Computed values

compound, symmetry, case, method, remark, result
Sn₅Pb₃O₁₂, P1, -, r2SCAN, doubtful, average high-frequency dielectric constant 8.342; polarization-averaged long-wavelength refractive index 2.888
ordered In₀.₁₂₅Ga₀.₇₅Al₀.₁₂₅N, P4̄2m, -, PET-OMAD-S (machine-learned potential), -, volume 11.7 Å^3/atom
layered perovskite Rb₂MgF₄, -, under uniaxial strain of +1% in the [100] direction, AM05, -, volume 16.6 Å^3/atom
MgS₂, Pa3̄, "+2% equibiaxial strain in (001), other strain components zero", HSE06, -, calculated minimum direct band gap 3.794 eV